Formula  System  Method  Remark  Result
bare (0001)-oriented cobalt surface  F atom (bonded to 3 Co of the surface; one of 3 alike) of reacted ClF3 (split into Cl (on Co) and 3 × F (on Co)), coverage 1.19 per nm²  PBEsol ΔSCF on r²SCAN+rVV10 geometries  not checked against measurements; other products may be lower  F 1s CLS w.r.t. site-averaged Cl-bound F in ClF$_{3}$(g) (adsorbate-free surface WF added) -4.23 eV
adsorbed CH$_{3}$CH on Rh(111)  -  rev-vdW-DF2  some starts fell apart, so it may be short-lived  shortest adsorbate-to-substrate C–Rh bond distance 2.02 angstrom; shortest adsorbate-to-substrate H–Rh bond distance 1.72 angstrom; length of the longest C-H bond within the adsorbed species 1.25 angstrom; C–C bond distance in the adsorbate 1.51 angstrom